Simulation summary

According to GGA-PBE, Sm7Rh3 (P63mc) (remark: 4f moments left out) has a magnetic moment per atom of 0.00 μ_B/atom.